## aqueous cleavage of the Si-Si bond of SiH2(OH)-SiH2CH3 (a cluster model of carbon-doped silicon) by F⁻, 3 additional explicit water molecules, 1 M etchant, associative mechanism
DLPNO-CCSD(T)/CBS//B3LYP-D4 plus ωB97M-V/SMD solvation results
remark: this method missed its lab check
Gibbs energy of the reactant complex relative to the separated reactants (25 °C): 23.5 kJ/mol
Gibbs energy of the first intermediate relative to the separated reactants (adduct, 25 °C): 41.3 kJ/mol
Gibbs energy of the second transition state relative to the separated reactants (Si-Si breaks, 25 °C): 89.7 kJ/mol
Gibbs energy of the second intermediate relative to the separated reactants (with the bond broken and a new group on the center, 25 °C): 80.4 kJ/mol
Gibbs energy of the third transition state relative to the separated reactants (2 H transfers, 25 °C): 82.0 kJ/mol
Gibbs energy of the product complex relative to the separated reactants (25 °C): -70.8 kJ/mol

## reaction Mo(acac)* + O* → Mo(CH3C(O)CHC(CH2)O)* + OH* on Mo(321), acac: acetylacetonate
optB88-vdW//rev-vdW-DF2 results
remark: the same calculation in rev-vdW-DF2 missed its lab check; the barrier may be too low, as DFT didn't follow the whole path
activation barrier from the separately adsorbed reactants: 1.16 eV

## (La, Al) co-substituted perovskite SrTiO3 (1 La on Sr sites and 1 Al on Ti sites per 4 formula units), most stable of the configurations considered, (110) layer under 0% equibiaxial strain, sp. gr. P1, a ≤ b (pseudocubic)
PBEsol results
remark: the same calculation in r2SCAN+rVV10 missed its lab check; for one orientation of the dopants; the cell is polar, so this may be a frozen ferroelectric's response; r2SCAN+rVV10 missed a lab check of how strain shifts anatase's soft mode; omits the quantum motion that keeps real SrTiO3 non-polar
soft-mode frequency along a: 90 cm-1
soft-mode frequency along b: 96 cm-1
soft-mode frequency along c: 146 cm-1
soft-mode share of the ionic permittivity along a: 0.25
soft-mode share of the ionic permittivity along b: 0.62
soft-mode share of the ionic permittivity along c: 0.14

## 4H-silicon carbide, Ir interstitial defect (Ir(i)), net spin moment: 1 μB for charge 0, 0 μB for charge -1
r²SCAN results
remark: such values missed their lab check
emission width at 0 K (electron capture at charge 0): 0.33 eV
emission width at 0 K (hole capture at charge -1): 0.30 eV